{"formula": "SrAl2C2", "sg": "P-3m1", "xc": "r2SCAN", "one-dimensional rms displacement of Sr atoms at 298 K [Å]": 0.073, "one-dimensional rms displacement of Al atoms at 298 K [Å]": 0.062, "one-dimensional rms displacement of C atoms at 298 K [Å]": 0.067}
{"formula": "Y2HfO5", "sg": "Pnma", "xc": "r2SCAN", "average self-force constant of Y [N/m]": 205, "average self-force constant of Hf [N/m]": 444, "average self-force constant of O [N/m]": 192}
{"formula": "Ca4BiSbO", "sg": "I4mm", "case": "at 300 K", "xc": "r2SCAN+rVV10", "upper cut-off frequency enclosing 50% of the integrated spectral thermal conductivity κ(ω) for 100 nm grains [1/cm]": 54, "upper cut-off frequency enclosing 90% of the integrated spectral thermal conductivity κ(ω) for 100 nm grains [1/cm]": 283}
{"formula": "rock-salt SnSe", "sg": "Fm3̄m", "case": "holes", "xc": "HSE06 + SOC", "300 K Seebeck coefficient when doped to 1e+18 carriers per cubic centimeter [uV/K]": 212, "300 K Seebeck coefficient when doped to 1e+19 carriers per cubic centimeter [uV/K]": 248, "300 K Seebeck coefficient when doped to 1e+20 carriers per cubic centimeter [uV/K]": 80, "300 K Seebeck coefficient when doped to 1e+21 carriers per cubic centimeter [uV/K]": 43}
{"formula": "Ag1 Cr1 Se4 Zr1", "sg": "Imma", "xc": "r2SCAN", "formation energy [eV per atom]": -0.99}
{"formula": "F2 H4 N2 Sn1", "sg": "C2/m", "case": "electron transport", "xc": "HSE06 + SOC", "300 K Seebeck coefficient when doped to 1e+18 carriers per cubic centimeter [uV/K]": -385, "300 K Seebeck coefficient when doped to 1e+19 carriers per cubic centimeter [uV/K]": -196, "300 K Seebeck coefficient when doped to 1e+20 carriers per cubic centimeter [uV/K]": -60}
{"formula": "Cl2 Yb1", "sg": "Pbca", "case": "temperature: 300 K", "xc": "r2SCAN", "upper cut-off frequency enclosing 50% of the integrated spectral thermal conductivity κ(ω) for 100 nm grains [1/cm]": 37, "upper cut-off frequency enclosing 90% of the integrated spectral thermal conductivity κ(ω) for 100 nm grains [1/cm]": 101}
{"formula": "Tm(HCO₂)₃", "sg": "R3m", "case": "holes", "xc": "r2SCAN + SOC", "900 K Seebeck coefficient when doped to 1e+18 carriers per cubic centimeter [uV/K]": 857, "900 K Seebeck coefficient when doped to 1e+19 carriers per cubic centimeter [uV/K]": 659, "900 K Seebeck coefficient when doped to 1e+20 carriers per cubic centimeter [uV/K]": 460, "900 K Seebeck coefficient when doped to 1e+21 carriers per cubic centimeter [uV/K]": 261}
{"formula": "Cu1 O3 V1", "sg": "Im3̄", "xc": "r2SCAN", "remark": "has imaginary modes; without LO-TO splitting", "highest optical phonon frequency at Γ [1/cm]": 599}
{"formula": "Al1 C2 Zr4", "sg": "Cmcm", "xc": "r2SCAN", "transition temperature Tc calculated with μ* set to 0.10 [K]": 0.51, "transition temperature Tc calculated with μ* set to 0.16 [K]": 0.00}
{"formula": "γ-Bi₂MoO₆", "xc": "r2SCAN", "spontaneous polarization [μC/cm2]": 82.9, "ferroelectric switching barrier (upper bound) [meV per atom]": 56.4, "upper bound to the double-well depth of the polar distortion [meV per atom]": 56.4, "upper bound on the theoretical polarization switching field [MV/cm]": 12.5, "energy of the nonpolar reference structure relative to the polar phase [meV per atom]": 56.4}
{"formula": "P2 Se6 Zr1", "sg": "R3", "xc": "r2SCAN+rVV10", "average self-force constant of Zr [N/m]": 180, "average self-force constant of P [N/m]": 295, "average self-force constant of Se [N/m]": 123}